DFT results

Sr4PtCu3 (Pmm2, no. 25) by r2SCAN -> formation energy -0.28 eV/atom